First-principles data

LiInO2 (lithium indium oxide) (P4/mmm), under 10 GPa pressure; rev-vdW-DF2 (remark: without LO-TO splitting); maximum zone-center phonon frequency (no LO-TO splitting) 722 cm^-1